| crystal | case | theory | remark | electron affinity (from the bulk band edge, mean of both faces) [eV] |
|---|---|---|---|---|
| a free-standing (110) film of 4 cation layers cut from rutile (P42/mnm) TiO2 | 2×1 cell, with 1 × (3 O replaced by 2 N) on each face per 38 Å² cell | HSE06 on r2SCAN+rVV10 geometries | not checked against measurements; the k-mesh can miss a band edge | 3.84 |
| antipolar o-ZrO₂ (001) film (Pbca, freestanding, 6 cation layers thick) | indexed with a = 10.1 Å, b = 5.3 Å, c = 5.1 Å, 2 × (O → 2 F) per 53 Å² surface cell on each side | r2SCAN+rVV10 | not checked against measurements; the k-mesh can miss a band edge | 4.06 |